Task: estimate the r2SCAN result for Sc incorporated on the Ga sublattice (ScGa) in zinc blende GaAs (F-43m, no. 216) (charge 0, atom: As with 3 Ga at 2.44 Å and 1 Sc at 2.60 Å, 2.6 Å from the defect).
Answer: Bader charge of As (ground state) -0.93 e and change in the Bader charge of As (from the perfect crystal) -0.26 e